Calculations on EuHg in R-3m, No. 166 with r²SCAN yield a formation energy from the elements of -0.47 eV/atom. With r²SCAN, we obtain for MoPt3 in R-3m, No. 166 a compression modulus of 270 GPa. Calculations on Gd2O2Te in I4/mmm, No. 139 with HISS yield a highest spin moment of any atom of 6.856 Bohr magnetons. With mTASK, we obtain for BaTiO3 in Amm2 (+3% shear strain between [010] and [100]) a calculated electronic band gap of 3.42 eV. When unstrained BaTiO3 (P4mm) is measured, the band gap is 3.4 eV (bulk).